Simulation summary

crystal  space group  functional  result
VOBr  Pmmn  r2SCAN+U+rVV10  K_0 44 GPa
hexagonal intermetallic Co₃Ru  P6₃/mmc  r2SCAN  R(450 nm) 69 %; R(550 nm) 63 %; R(633 nm) 65 %; R(650 nm) 66 %
orthorhombic MgHF  Pmn2₁  r2SCAN shifted to the HSE06 gap  static index of refraction (electronic only) 1.56; ε_∞ 2.43; n(589 nm) 1.58; optical birefringence (λ → ∞) 0.079; birefringence Δn at 589 nm 0.088; Abbe's number 43
orthorhombic cesium copper americium selenide CsCuAm₂Se₄  Cmcm  r2SCAN+rVV10  atomic volume 28.0 Å^3/atom